Q: What does HSE06 hybrid DFT give for DyAgTe2 in No. 113 (remark: 4f levels left out)?
A: The calculated energy band gap is 1.4 eV.

Task: estimate the r2SCAN meta-GGA result for V_O^0 in La3AlO6 in No. 36 (oxygen chemical potential at its upper limit).
Answer: energy of formation 6.4 eV

Q: What does r2SCAN meta-GGA give for BaCa6O(PO4)4 in No. 166?
A: The elastic shear modulus is 51 GPa and the modulus of elasticity is 132 GPa.

Q: What does the study of a defect (r²SCAN, against HSE06's band edges, with one trapped carrier's self-interaction removed) give for Ag on Al's site in GaAlAsP in R3m?
A: The defect formation energy at mid-gap under the most favorable growth conditions is 1.56 eV.

Task: estimate the DFT (PBEsol) result for NiAs-type titanium monoantimonide in No. 194.
Answer: elastic shear modulus 48 GPa and modulus of elasticity 124 GPa

Task: estimate the r²SCAN+rVV10 result for Sm16WZn7Sb32 in No. 121.
Answer: volumetric mass density 7.66 g/cm³, ΔE vs. competing phases 43 meV atom⁻¹ and N(EF) 0.22 per eV per atom

Task: estimate the r2SCAN meta-GGA result for Fe3CoB4 in No. 6.
Answer: enthalpy of formation -0.2 eV atom⁻¹

Q: What does r²SCAN+rVV10 give for Ba2WO3F4 in No. 9?
A: The calculated energy band gap is 4.2 eV.

Q: What does r2SCAN meta-GGA give for C_i in Co2AlSi2 in No. 164?
A: The Eb of one added C atom is -2.43 eV, the volume change on inserting one C atom is 9.3 Å^3 and the change in the cell's net magnetic moment due to a single carbon interstitial is 0.00 μ_B.

Q: What does r2SCAN meta-GGA give for Fe6Ge2Si in No. 189?
A: The mean E_vac for a set of vacancies is 0.88 eV.

Task: estimate the r2SCAN meta-GGA result for an AgBiS(100) slab in No. 62.
Answer: surface energy σ 0.3 J/m^2

Q: What does r²SCANh give for Cd2Ge2Sb3P in No. 5?
A: The calculated min. direct gap is 0.50 eV, the volumetric mass density is 5.53 g/cm³ and the ΔE vs. competing phases is 50 meV atom⁻¹.